Computed values

compound  symmetry  case  method  remark  result
Be2MgSeS2  Cc  under uniaxial strain of -1.2% in the [001] direction  PBE0-1/3+SOC  -  calculated minimum direct energy gap 5.158 eV; energy difference ΔE with respect to the unstrained lattice 0.851 meV/atom; σ (uniaxial, tension positive) -1.280 GPa
SnHgCuAgS4  I-4  biaxial ε_∥ = +0.5%, (100) plane  DFT-HSE06  -  average volume per atom 23.2 Å³/atom
ordered W0.5Mo1.5Nb  Amm2  -  MS1  -  DOS near E_F (about ±0.2 eV) 0.492 states/eV per atom
Y6AsPSe4  C2/m  -  DFT (LDA)  doubtful: it includes the strain energy of another functional's geometry  mixing energy relative to Y3PSe2 and Y3AsSe2 in the P-3m1 structure 0.464 meV/atom